Computed values

Compound	Space group	Case	Method	Average outward displacement of the defect's nearest neighbors [Å]	Largest host-atom relaxation distance [Å]
orthorhombic RuSeTe	Pmn2₁, orthorhombic	Se_Ru× defect, 24-atom host supercell	GGA-PBE	0.135	0.356
Li2MnN2	P-3m1	neutral N vacancy, 45-atom cell	r²SCAN	0.046	0.062
A15 Nb3Ge	Pm-3n	neutral Ge vacancy, 32-atom cell	GGA-PBEsol	0.019	0.021
trigonal Sb₂TeSe	P3m1, trigonal	V_Sb× defect (site 1 of 6), 36-atom host supercell	PBE+D3(BJ)	0.072	0.182
triclinic SiO₂	P1, triclinic	V_Si× defect (site 3 of 4), 24-atom host supercell	GGA-PBE	-0.084	0.779
orthorhombic Zn₃SeTe₂	Cmc2₁, orthorhombic	V_Zn× defect (site 1 of 3), 24-atom host supercell	GGA-PBE	-0.177	0.201
alpha-NaAlO₂	R3̄m, rhombohedral	V_Na× defect, +1.2% biaxial epitaxial strain on (0001) (ordered-phase indexing), 28-atom simulation cell	GGA-PBE	0.043	0.094
hexagonal ZrWN₂	P6̄m2, hexagonal	V_N× defect (next to 2 W and 3 Zr), 32-atom host supercell	GGA-PBEsol	-0.072	0.161